Calculated properties

formula  symmetry  case  theory  remark  result
monoclinic AlNbO4  C2/m  +1.8% shear strain between [001] and [010]  PBEsol  -  strain energy per atom 0.813 meV per atom; τ_shear 1.250 GPa
GeSi₄C₅  R3m, no. 160  -  SCAN  -  DOS near E_F (about ±0.2 eV) 0.173 states/eV per atom
MnNaF₄  P2₁/c, no. 14  -  HSE06  -  net spin moment 0.67 μB per atom
HfWTi2O8  Cmm2  -  SCAN  doubtful: the average over energy may be far from the value at the Fermi level itself, and can even change the other way  DOS near E_F (about ±0.4 eV) 0.271 states/eV per atom; spin polarisation in the vicinity of the Fermi level 68.53 %